DFT results

When tetragonal As$_2$CuSb (I$\bar{4}$2d) (-3% biaxial strain parallel to (001)) is calculated with SevenNet-0 (machine-learned potential) (remark: doubtful: it relaxed to a cell whose proportions differ from the given one's by over 8%), the strain energy E$_s$ is 3.646 meV per atom and the average in-plane stress (tensile positive) is -0.808 GPa.
We ran PET-MAD-S 1.6+D3(BJ) (machine-learned potential) on HfS3 (Cmcm) (+2% biaxial strain in the (010) plane) and found that its strain energy E$_s$ is 6.745 meV per atom and its average in-plane stress (tensile positive) is 2.540 GPa.
When monoclinic Cd$_3$Se$_3$Te$_2$Zn$_2$ (Cm) (-0.75% strain applied along the [100] axis) is calculated with r2SCAN, the strain energy E$_s$ is 0.355 meV per atom and the uniaxial stress σ (positive in tension) is -0.445 GPa.
We ran PET-MAD-S 1.6 (machine-learned potential) on tetragonal silver aluminium diselenide (P$\bar{4}$m2) (under biaxial strain of +3% in the (001) plane, other dimensions fixed) and found that its strain energy E$_s$ is 15.32 meV per atom and its average in-plane stress (tensile positive) is 3.148 GPa.
When orthorhombic O$_8$Sn$_3$Ti (Immm) (under biaxial strain of +2% in the (001) plane, other dimensions fixed) is calculated with rigid-ion Morse (force field), the strain energy E$_s$ is 15.61 meV per atom and the average in-plane stress (tensile positive) is 10.22 GPa.
When cubic C$_2$Co$_6$GaMg (Fm$\bar{3}$m) (+3% strain applied along the [111] axis) is calculated with PET-OMat-S (machine-learned potential), the strain energy E$_s$ is 6.476 meV per atom and the uniaxial stress σ (positive in tension) is 6.517 GPa.
When orthorhombic Fe$_7$Ni (Cmmm) (+2.4% biaxial strain parallel to (001)) is calculated with PET-OMat-S (machine-learned potential), the strain energy E$_s$ is 10.66 meV per atom and the average in-plane stress (tensile positive) is 5.963 GPa.
When tetragonal Ag$_2$Ge$_2$Sm (I4/mmm) (-1% biaxial strain parallel to (001)) is calculated with MACE-MPA-0 (machine-learned potential), the strain energy E$_s$ is 1.594 meV per atom and the average in-plane stress (tensile positive) is -1.274 GPa.
When hexagonal CCsFO$_3$Sr (P$\bar{6}$m2) (-2% biaxial strain parallel to (11$\bar{2}$0)) is calculated with PET-OMat-S (machine-learned potential), the strain energy E$_s$ is 3.747 meV per atom and the average in-plane stress (tensile positive) is -1.713 GPa.
We ran MACE-MPA-0 (machine-learned potential) on Ca2TeF2 (P-3m1) (-1% biaxial strain in the (11-20) plane) and found that its strain energy E$_s$ is 1.219 meV per atom and its average in-plane stress (tensile positive) is -0.936 GPa.
When rhombohedral AlO$_6$ScZn$_3$ (R3m) (-0.75% biaxial strain parallel to (11$\bar{2}$0)) is calculated with r2SCAN, the strain energy E$_s$ is 1.128 meV per atom and the average in-plane stress (tensile positive) is -2.018 GPa.
When tetragonal AgPdTi$_8$Zn$_2$ (I4/mmm) (-1% strain applied along the [001] axis) is calculated with PET-MAD-S 1.6 (machine-learned potential) (remark: doubtful: it relaxed to a cell whose proportions differ from the given one's by over 8%), the strain energy E$_s$ is 0.121 meV per atom and the uniaxial stress σ (positive in tension) is -0.316 GPa.
When V2WSi6 (C222) (+2% uniaxial strain along [001], other dimensions held) is calculated with r2SCAN (remark: doubtful), the strain energy E$_s$ is 7.265 meV per atom.
We ran PET-OMat-S (machine-learned potential) on tetragonal tantalum monoarsenide (I4$_1$md) (+2% strain along the [100] axis, no transverse cell relaxation) and found that its strain energy E$_s$ is 5.956 meV per atom and its uniaxial stress σ (positive in tension) is 5.278 GPa.
When cubic F$_6$In$_2$MnZn (Fm$\bar{3}$m) (-2% strain applied along the [110] axis) is calculated with MACE-MPA-0 (machine-learned potential), the strain energy E$_s$ is 1.446 meV per atom and the uniaxial stress σ (positive in tension) is -1.495 GPa.
When Rh3Zn (Imm2) (+1.5% biaxial strain in the (100) plane, other dimensions held) is calculated with r2SCAN (remark: doubtful), the strain energy E$_s$ is 9.878 meV per atom.